Task: estimate the MVS result for the (0001) surface of hexagonal Pd3 V1 in P6₃/mmc (slab thickness = 8.8 Å).
Answer: near-Fermi-level density of states (DOS, window half-width ≈ 0.2 eV) 1.007 states/eV per atom, spin polarization around the Fermi energy 55.96 % and largest local spin magnetic moment μ_spin 2.023 Bohr magnetons

Task: estimate the DFT-HSE06 result for a neutral arsenic-on-iron antisite in trigonal As4 Cu2 Fe2 Sr3 in P3̄m1 (33-site supercell).
Answer: near-Fermi-level density of states (DOS, window half-width ≈ 0.4 eV) 0.132 states/eV per atom, spin polarization around the Fermi energy -30.19 %, total spin magnetic moment of the cell 18.66 Bohr magnetons and largest local spin magnetic moment μ_spin 3.547 Bohr magnetons